{"formula": "Zr2Al2O7 (amorphous)", "case": "reaction Zr-O + H2 → Zr-H + H-O of one molecule with one Zr-O bond, one typical site: 2.21 Å bond, attacked Zr with 7 O neighbors, leaving O with 2 Al and 1 Zr neighbors, angles to the bond 97° and 139°", "xc": "r²SCAN+rVV10", "remark": "a learned potential made the glass; rough, as the saddle's unstable mode wasn't resolved; the attacked bond doesn't fully break; a higher saddle may lie on the way", "transition-state ΔZPE with respect to the free molecule and the bare glass [eV]": 0.22}
{"formula": "fluorinated (10-10)-oriented wurtzite ZnO, fluorine areal density 11.9×10¹⁴ cm⁻²", "case": "ligand transfer F* + B(OCH3)3 → OCH3* + BF(OCH3)2, which hands OCH3 to a top Zn atom (originally bonded to 4 F and 1 O), 1.34 nm² surface cell", "xc": "r²SCAN+rVV10", "remark": "the saddle covers only a later part of the step; the surface is metastable, as it has a lower form", "change in zero-point energy from the separated reactants to the transition state [eV]": 0.01}